DFT results

Within r2SCAN+rVV10, the (110) surface of C8H6Br2CdN4 in Cmcm (ending in 2 Br (out of CNBr2) over Cd, from the bulk band edges) is found to have a CBM depth below vacuum of 5.67 eV. Within DFT-r2SCAN, the (112) facet of tetragonal strontium disulfide in No. 140 (outermost layer S, subsurface Sr₂S₂, from the bulk band edges) is found to have a CBM depth below vacuum of 2.33 eV. Within DFT-HSE06, the (010) surface of Ca2InOsO6 in P21/c (ending in O over O, from the bulk band edges) is found to have a CBM depth below vacuum of 3.75 eV. Within DFT-HSE06, the (100) facet of tetragonal iron trigallide in No. 136 (outermost layer 2 Ga, subsurface FeGa₂, from the bulk band edges) is found to have a CBM depth below vacuum of 3.70 eV. Within r2SCAN+rVV10, the (001) facet of orthorhombic Ba1 Bi2 S4 in No. 63 (outermost layer S, subsurface Bi, from the bulk band edges) is found to have a CBM depth below vacuum of 4.58 eV. The (103) surface of Cu2CdGeS4 in I-42m (ending in Cu over S, from the bulk band edges) was studied in DFT-r2SCAN, where its CBM depth below vacuum equals 4.42 eV. The (100) surface of PbSe2 in Pa-3 (ending in Se over Pb, from the bulk band edges) was studied in r2SCAN+rVV10, where its CBM depth below vacuum equals 3.63 eV. The (111) facet of spinel tin nitride in No. 227 (outermost layer a half layer of Sn, subsurface Sn and 3 N, from the bulk band edges) was studied in DFT-r2SCAN, where its CBM depth below vacuum equals 4.73 eV. The (111) facet of cubic Ba2 Hf1 O6 Pt1 in No. 225 (outermost layer a half layer of Pt, subsurface BaO₃, from the bulk band edges) was studied in DFT-HSE06, where its CBM depth below vacuum equals 1.75 eV. The (101) facet of tetragonal silver zinc tin sulfide in No. 121 (outermost layer Ag, subsurface S, from the bulk band edges) was studied in DFT-r2SCAN, where its CBM depth below vacuum equals 5.37 eV. The (101̄1) facet of hexagonal Cu6 Ge1 S8 W1 in No. 186 (outermost layer 4 S, subsurface Cu₂S₂, from the bulk band edges) was studied in DFT-HSE06, where its CBM depth below vacuum equals 3.96 eV. Within DFT-r2SCAN, the (310) facet of triclinic In4 O12 Sn3 in No. 1 (outermost layer SnO₃, subsurface In₃Sn₂O₆, from the bulk band edges) is found to have a CBM depth below vacuum of 5.07 eV. Within DFT-HSE06, the (010) facet of orthorhombic Ba1 Fe1 N2 in No. 64 (outermost layer Ba, subsurface 2 N, from the bulk band edges) (remark: The ionisation energy lies outside the usual range, so it may be wrong) is found to have a CBM depth below vacuum of 0.26 eV. The (111) facet of monoclinic Ba1 Ca2 Sr1 Te4 in No. 10 (outermost layer Ba1 Ca2 Sr1 Te4, subsurface Ba1 Ca2 Sr1 Te4, from the bulk band edges) was studied in DFT-HSE06, where its CBM depth below vacuum equals 2.55 eV. The (101̄1) facet of rhombohedral Ba2 Bi1 O6 Sb1 in No. 148 (outermost layer a half layer of Bi, subsurface O, from the bulk band edges) was studied in DFT-r2SCAN, where its CBM depth below vacuum equals 1.14 eV. Within DFT-HSE06, the (111̄) facet of monoclinic Ag1 In1 Se1 Te1 in No. 9 (outermost layer Te, subsurface In, Te and In, from the bulk band edges) is found to have a CBM depth below vacuum of 4.66 eV.